First-principles data

Formula	Space group	Functional	Remark	Result
CuCr3S5	Pna21	DFT-r2SCAN	-	G 48 GPa; modulus of elasticity 123 GPa
Co2TiIn	Pmma	DFT-r2SCAN	the magnetic order is undecided	largest local moment 1.81 μB; magnetization 0.44 T; absolute spin polarisation at the Fermi level 34 %; energy advantage of parallel spin alignment over the best alternative arrangement 2 meV per magnetic atom